formula; symmetry; system; theory; hole drift mobility along the second-best axis at T = 300 K from AMSET [cm² V⁻¹ s⁻¹]; fraction of hole scattering due to polar phonons in the pure crystal at 300 K [%]; intrinsic hole–polar-phonon scattering rate at 300 K [per ps]; AMSET-calculated mobility at 300 K for a hole concentration of 10¹⁹ cm⁻³ [cm² V⁻¹ s⁻¹]; electrical conductivity σ computed with AMSET for 10¹⁹ cm⁻³ hole doping at 300 K [S/cm]; AMSET best-axis power factor S²σ at optimal hole doping at 300 K [μW/(cm K²)]
Sn2O3; R-3, rhombohedral; temperature: 300, carriers: holes, doping: 19; DFT-r2SCAN; 33; 95; 50.3; 30; 49; 5.8
ilmenite-type LiNbO3; R-3; temperature: 300, carriers: holes, doping: 19; DFT-r2SCAN; 11; 94; 76.8; 10; 16; 61.4